DFT results

With harmonic transition-state theory on optB88-vdW//rev-vdW-DF2, we obtain for the reaction Rh(MeCp)(chd)* → Rh(MeCp)* + chd* on Rh(211) precovered with 7.9 NH per nm² (1.78 nm² cell, chd: 1,3-cyclohexadiene) (remark: the same calculation in rev-vdW-DF2 missed its lab check on clean surfaces' barriers; DFT didn't follow the whole path; may be too fast, as any rise to the separated fragments isn't counted) a log₁₀ of the forward rate constant k_f (s⁻¹) at 200 °C of -3.3, a log₁₀ of the forward rate constant k_f (s⁻¹) at 300 °C of -0.3, a log₁₀ of the forward rate constant k_f (s⁻¹) at 400 °C of 1.7 and a log10 γ (reaction probability per gas-phase collision with the surface, no blocking by the layer, 300 °C) of -7.7.
With harmonic transition-state theory on RPBE//rev-vdW-DF2, we obtain for the reaction Ru(hfac)2(CO)2* + O* → Ru(hfac)2(CO)* + CO2* on Ru(0001) (hfac: hexafluoroacetylacetonate) (remark: a lower path, on which other bonds change too, may exist) a base-10 logarithm of the per-site forward rate constant in s⁻¹ at 200 °C and unit coverages of 0.4, a base-10 logarithm of the per-site forward rate constant in s⁻¹ at 300 °C and unit coverages of 2.7, a base-10 logarithm of the per-site forward rate constant in s⁻¹ at 400 °C and unit coverages of 4.2 and a log10 of the reverse reaction rate per site in s⁻¹ at unit coverages and 300 °C of 3.8.
Calculations on the reaction MoCp2Cl2* → MoCpCl2* + (Cp)* on Mo(110) precovered with 6.8 Cl per nm² (1.75 nm² cell) with harmonic transition-state theory on rev-vdW-DF2 (remark: this method missed its lab check on clean surfaces' barriers; an adsorbed state may be short-lived; the path may rise further; only an estimate, as no saddle converged; may be too fast, as any rise to the separated fragments isn't counted) yield a log₁₀ of the forward rate constant k_f (s⁻¹) at 200 °C of -1.2, a log₁₀ of the forward rate constant k_f (s⁻¹) at 300 °C of 1.2 and a log₁₀ of the forward rate constant k_f (s⁻¹) at 400 °C of 2.8.
Calculations on the reaction AlH3(N(CH3)3)* → AlH2(N(CH3)3)* + H* on Al-terminated θ-CuAl2(001) precovered with 1.1 iPr-amd per nm² (1.83 nm² cell, iPr-amd: N,N'-diisopropylacetamidinate) with harmonic transition-state theory on optB88-vdW//rev-vdW-DF2 (remark: the same calculation in rev-vdW-DF2 missed its lab check on clean surfaces' barriers; the saddle is mainly another motion than the bond's breaking; may be too fast, as any rise to the separated fragments isn't counted) yield a log₁₀ of the forward rate constant k_f (s⁻¹) at 200 °C of 7.2, a log₁₀ of the forward rate constant k_f (s⁻¹) at 300 °C of 8.4, a log₁₀ of the forward rate constant k_f (s⁻¹) at 400 °C of 9.1 and a log10 γ (reaction probability per gas-phase collision with the surface, no blocking by the layer, 300 °C) of 0.0.
With harmonic transition-state theory on RPBE//rev-vdW-DF2, we obtain for Ti(C6H6)2* splitting into Ti(C6H6)* and C6H6* on the (111) facet of C54-TiSi2, Si-terminated, with 8.8 Si per nm² preadsorbed (1.82 nm² cell) (remark: the search may have missed a lower arrangement of the layer; DFT didn't follow the whole path; may be too fast, as any rise to the separated fragments isn't counted) a log₁₀ of the forward rate constant k_f (s⁻¹) at 200 °C of 11.2, a log₁₀ of the forward rate constant k_f (s⁻¹) at 300 °C of 11.9, a log₁₀ of the forward rate constant k_f (s⁻¹) at 400 °C of 12.4 and a log10 of the reactive sticking coefficient at 300 °C of -2.8.
Calculations on the surface reaction SiH4(ads) → SiH3(ads) + H(ads) on Co/Si-terminated CoSi(100) initially covered with PF3 at 4.3 per nm² (1.17 nm² cell) with harmonic transition-state theory on optB88-vdW//rev-vdW-DF2 (remark: the same calculation in rev-vdW-DF2 missed its lab check on clean surfaces' barriers) yield a log₁₀ of the forward rate constant k_f (s⁻¹) at 200 °C of 11.6, a log₁₀ of the forward rate constant k_f (s⁻¹) at 300 °C of 11.8, a log₁₀ of the forward rate constant k_f (s⁻¹) at 400 °C of 12.0, a log10 of the reverse reaction rate per site in s⁻¹ at unit coverages and 300 °C of 12.4 and a log10 γ (reaction probability per gas-phase collision with the surface, no blocking by the layer, 300 °C) of 0.0.
With harmonic transition-state theory on rev-vdW-DF2, we obtain for C2H6* → C2H5* + H* on the Al-terminated Ni2Al3(10-11) surface (remark: this method missed its lab check on barriers) a log₁₀ of the forward rate constant k_f (s⁻¹) at 200 °C of 1.4, a log₁₀ of the forward rate constant k_f (s⁻¹) at 300 °C of 3.1, a log₁₀ of the forward rate constant k_f (s⁻¹) at 400 °C of 4.2, a log10 of the reverse reaction rate per site in s⁻¹ at unit coverages and 300 °C of -0.2 and a log10 of the reactive sticking coefficient at 300 °C of -8.8.
Calculations on the reaction SiH3Cl* → SiH3* + Cl* on Si-terminated IrSi(011) (axes b < a < c) precovered with 2.5 CH2CHCH2 per nm² (1.57 nm² cell) with harmonic transition-state theory on optB88-vdW//rev-vdW-DF2 (remark: the same calculation in rev-vdW-DF2 missed its lab check on clean surfaces' barriers; the saddle has no imaginary mode on a rigid slab; the layer rearranges into a higher form than its reference, and a lower one may exist; the saddle is mainly another motion than the bond's breaking; further bonds break past the saddle) yield a log₁₀ of the forward rate constant k_f (s⁻¹) at 200 °C of 5.8, a log₁₀ of the forward rate constant k_f (s⁻¹) at 300 °C of 6.8, a log₁₀ of the forward rate constant k_f (s⁻¹) at 400 °C of 7.5, a log10 of the reverse reaction rate per site in s⁻¹ at unit coverages and 300 °C of -4.6 and a log10 γ (reaction probability per gas-phase collision with the surface, no blocking by the layer, 300 °C) of -5.2.
With harmonic transition-state theory on rev-vdW-DF2, we obtain for RuCl4(ads) → RuCl3(ads) + Cl(ads) on RuAl(100) (Al termination, Al precoverage 14.9 nm⁻²) (1.07 nm² cell) (remark: this method missed its lab check on clean surfaces' barriers; an adsorbed state may be short-lived; the saddle has no imaginary mode on a rigid slab; the layer is metastable; the saddle is mainly another motion than the bond's breaking; may be too fast, as any rise to the separated fragments isn't counted) a log₁₀ of the forward rate constant k_f (s⁻¹) at 200 °C of 11.6, a log₁₀ of the forward rate constant k_f (s⁻¹) at 300 °C of 11.8 and a log₁₀ of the forward rate constant k_f (s⁻¹) at 400 °C of 11.9.
With harmonic transition-state theory on r2SCAN+rVV10//rev-vdW-DF2, we obtain for H loss from Si2H6* to give SiH3SiH2* and H* on the Si-terminated (112) facet of tetragonal-phase WSi2 already carrying 6.4 Br adatoms per nm² (1.24 nm² cell) (remark: the same calculation in rev-vdW-DF2 missed its lab check on clean surfaces' barriers; the surface itself rearranges; the layer has a lower arrangement that the search missed; the saddle has no imaginary mode on a rigid slab; the saddle is mainly another motion than the bond's breaking) a log₁₀ of the forward rate constant k_f (s⁻¹) at 200 °C of 1.1, a log₁₀ of the forward rate constant k_f (s⁻¹) at 300 °C of 2.9 and a log₁₀ of the forward rate constant k_f (s⁻¹) at 400 °C of 4.2.
Calculations on the reaction Ni(CH2CHCH2)2* → Ni(CH2CHCH2)* + CH2CHCH2* on Ni-terminated δ-Ni2Si(100) (axes b < a < c) precovered with 4.8 I per nm² (1.05 nm² cell) with harmonic transition-state theory on RPBE//rev-vdW-DF2 (remark: close to its periodic image, so may depend on the cell's size; the layer rearranges into a higher form than its reference, and a lower one may exist; may be too fast, as any rise to the separated fragments isn't counted; the reactant is unbound in this method, so this means little) yield a log₁₀ of the forward rate constant k_f (s⁻¹) at 200 °C of 4.1, a log₁₀ of the forward rate constant k_f (s⁻¹) at 300 °C of 5.4 and a log₁₀ of the forward rate constant k_f (s⁻¹) at 400 °C of 6.4.
With harmonic transition-state theory on r2SCAN+rVV10//rev-vdW-DF2, we obtain for the reaction Si2Cl6* → 2 SiCl3* on Si-terminated PtSi(011) (axes b < a < c) precovered with 3.8 PF3 per nm² (1.58 nm² cell) (remark: the same calculation in rev-vdW-DF2 missed its lab check on clean surfaces' barriers; the layer has a lower arrangement that the search missed; the surface itself rearranges; only an estimate, as no saddle converged; may be too fast, as any rise to the separated fragments isn't counted) a log₁₀ of the forward rate constant k_f (s⁻¹) at 200 °C of 1.2, a log₁₀ of the forward rate constant k_f (s⁻¹) at 300 °C of 3.0, a log₁₀ of the forward rate constant k_f (s⁻¹) at 400 °C of 4.2 and a log10 γ (reaction probability per gas-phase collision with the surface, no blocking by the layer, 300 °C) of -9.5.
With harmonic transition-state theory on optB88-vdW//rev-vdW-DF2, we obtain for the reaction CH3CH(CH3)OH* → CH3CH(CH2)OH* + H* on Ir(111) precovered with 1.9 hfac per nm² (1.61 nm² cell, hfac: hexafluoroacetylacetonate) (remark: the same calculation in rev-vdW-DF2 missed its lab check on clean surfaces' barriers; may be too fast, as any rise to the separated fragments isn't counted) a log₁₀ of the forward rate constant k_f (s⁻¹) at 200 °C of 6.0, a log₁₀ of the forward rate constant k_f (s⁻¹) at 300 °C of 7.2 and a log₁₀ of the forward rate constant k_f (s⁻¹) at 400 °C of 8.0.
Calculations on cyclopentadienyl dissociation to cyclo[CCHCHCHCH] + H on Ti5Si3(0001) (Si/Ti-terminated, all species adsorbed) with harmonic transition-state theory on RPBE//rev-vdW-DF2 (remark: the program warned about an electronic state) yield a log₁₀ of the forward rate constant k_f (s⁻¹) at 200 °C of 5.1, a log₁₀ of the forward rate constant k_f (s⁻¹) at 300 °C of 6.5, a log₁₀ of the forward rate constant k_f (s⁻¹) at 400 °C of 7.4 and a log10 of the reverse reaction rate per site in s⁻¹ at unit coverages and 300 °C of -0.5.
With harmonic transition-state theory on RPBE//rev-vdW-DF2, we obtain for CNH2(ads) → CNH(ads) + H(ads) on Al-terminated D023-ZrAl3(110) a log₁₀ of the forward rate constant k_f (s⁻¹) at 200 °C of -0.2, a log₁₀ of the forward rate constant k_f (s⁻¹) at 300 °C of 2.1, a log₁₀ of the forward rate constant k_f (s⁻¹) at 400 °C of 3.6 and a log10 of the reverse reaction rate per site in s⁻¹ at unit coverages and 300 °C of 5.1.
With harmonic transition-state theory on rev-vdW-DF2, we obtain for the reaction Si3H8* → SiH3SiH2* + SiH3* on Si-terminated Mo3Si(110) precovered with 17.0 O per nm² (1.35 nm² cell) (remark: this method missed its lab check on clean surfaces' barriers; the surface itself rearranges; the layer rearranges into a lower form than its reference; an adsorbed state may be short-lived; it may split as it lands; the layer has a lower arrangement that the search missed; the program warned about an electronic state; counts from the reactant's rearranged layer; the top may be too high, as its layer is in a higher form than the reactant's; the search may have missed a lower arrangement of the layer; may include a further rebuilding of the surface; no saddle, and the path may rise further) a log₁₀ of the forward rate constant k_f (s⁻¹) at 200 °C of -17.1, a log₁₀ of the forward rate constant k_f (s⁻¹) at 300 °C of -11.6 and a log₁₀ of the forward rate constant k_f (s⁻¹) at 400 °C of -7.8.